Q: What does DFT (PBEsol) give for the band of the symmetric C-H stretch of CH3 bonded to N (2 modes per cell) at the reacting site before the step O-Hf(C5H5)(NMe2)(OH)* + H2O → O-Hf(C5H5)(OH)2* + HNMe2 (earlier: HfCp(NMe2)3 binds at O-H and loses NMe2 as HNMe2, then H2O replaces the grafted group's NMe2 with OH, releasing HNMe2) on hydroxylated (101) face of α-cristobalite SiO₂ with 4.9 OH nm⁻² present as single silanols (1.6 nm² cell) (remark: not checked against measurements; rough, from few k-points)?
A: The infrared intensity (per cell, summed over both in-plane directions) is 110 km/mol.